HSE06-D3(BJ)//r2SCAN+rVV10 gives the etch step (*O)(*Si)(*SiF)SiF + HF(g) → (*Si)(*SiF)SiF2···*OH (HF adding across the Si-O back bond; O inserted in one of its back bonds) on (100) silicon with a 2×1 dimer reconstruction and every dimer atom singly F-terminated (1.18 nm² surface cell) (remark: its k-points omit Γ, so the gap may be too wide) a calculated band gap of the thin slab before the reaction step, including surface states of 2.10 eV, a vacuum-aligned HOMO level of the starting slab of -7.22 eV, a vacuum-referenced lowest unoccupied eigenvalue of the slab prior to the step of -5.11 eV, a calculated electronic band gap of the thin slab in the transition structure, with surface states included of 2.08 eV and a calculated band gap of the thin slab with adsorbed products, including surface states of 1.97 eV. ωB97M-V//r2SCAN+rVV10 gives the reaction Ga(acac)* + 2 F* → Ga vacancy + GaF2(acac)(g) at a top Ga atom (originally bonded to 6 F) on GaF3(01-12) surface at a six-coordinate site (2.01 nm² surface cell) (remark: not checked against measurements) an E_des of the etch product of 4.60 eV. LDA on r2SCAN+rVV10 geometries predicts that an unsupported 6-cation-layer Hf0.5Zr0.5O2 (110) slab cleaved from the tetragonal P42/nmc phase (hkl relative to a 3.6 Å × 3.6 Å × 5.2 Å cell, alternating Hf and Zr cation planes, each surface covered with 2 HCl per 26 Å² cell) (remark: not checked against measurements; it may have no barrier to the lower form; only metastable) has a γ_surf (mean of both faces, relative to the crystal and free HCl at 0 K) of -0.27 J/m2, an energy with respect to the bulk monoclinic (P21/c) phase and isolated HCl at 0 K of 10.1 meV per cation and an E_ads per HCl on the clean slab (negative if exothermic) of -2.015 eV. LAK on r2SCAN geometries predicts that an O atom (bonded to 3 Ga; 1.55 Å from the defect) at an O vacancy (charge 0; the missing O was bonded to 1 In and 2 Ga; nearest metals Ga at 1.6 Å, Ga at 1.8 Å, In at 2.2 Å, Ga at 3.2 Å and Ga at 3.5 Å) in amorphous In-Ga-O with In:Ga = 1:2 (remark: such values missed their lab check; a learned potential made the glass) has an electric quadrupole coupling constant C_Q of the O-17 nucleus of 3.53 MHz.